Computed values

LiSrTl (P6₃/mmc), wavelength: 300, thickness: 10 by DFT-PBEsol -> redness a* -1, yellowness b* 17, chroma C* 17, share of sunlight that a flat surface absorbs 36 %, transmittance of daylight through a film 10 nm thick 50 %, width of the hyperbolic range of photon energy 0.00 eV
Tl₂HfS₃ (P2₁/m) by r2SCAN+rVV10 -> formation energy -1.17 eV/atom